Simulation summary

When thallium substituting for indium (site 2 of 2) in CsYIn2Cl6 [R3] (1 in every 6 substituted) is calculated with GGA-PBEsol, the substitution energy is -0.42 eV.